DFT results

At the HSE level, As2 Cu1 Pd1 Sr2 (P-6m2, no. 187) shows a calculated band-gap energy of 0.00 eV. At the r²SCAN level, Ni2 Si2 Zr1 (I4/mmm, no. 139) (+0.75% uniaxial strain along [001]) shows an ab-plane electron-phonon resistivity at 300 K of 16.11 uOhm cm, a c-axis resistivity due to electron-phonon scattering at 300 K of 8.677 uOhm cm, an electron-phonon mass enhancement parameter λ of 0.294 and an electron mean free path at 300 K of 8.567 nm. At the PBEsol+DMFT level, XA-type Ti2CoAl shows a calculated band-gap energy of 0.00 eV. At the MACE-MPA-0 (machine-learned potential) level, Cs2 Hg1 Te2 (I4/mmm, no. 139) (remark: doubtful: it relaxed to a cell whose proportions differ from the given one's by over 8%) shows a single-crystal elastic constant C44 of 2.85 GPa, a Poisson's ratio from the Hill-averaged bulk and shear moduli of 0.277, a longitudinal sound speed in the polycrystalline material of 1.876 km s⁻¹, a S-wave velocity of the polycrystalline material of 1.041 km s⁻¹ and an elastic Debye temperature θ_D of 87.69 K. At the HSE level, Mo3 V5 (P4/mmm, no. 123) shows a mean atomic volume of 13.8 Å³/atom. In experiments on Cu1 Ni1 O2 (phase not stated), the band gap is 2.4 eV (sol-gel film on p-Si). At the HSE level, Cu1 Ni1 O2 (C2/m, no. 12) (+0.5% biaxial strain in the (001) plane) (remark: doubtful) shows a calculated band-gap energy of 2.42 eV. At the HSE12s+SOC level, Co6 Mo1 Ta1 (P4/mmm, no. 123) shows a density of electronic states g(E) within roughly 0.2 eV on either side of the Fermi level of 0.328 states/eV per atom. At the r²SCAN level, PtAu2Zn (I-4m2) shows a (ρλ)_ab of 14.89 10⁻¹⁶ Ω m² and an out-of-plane (c-axis) ρλ product of 7.962 10⁻¹⁶ Ω m².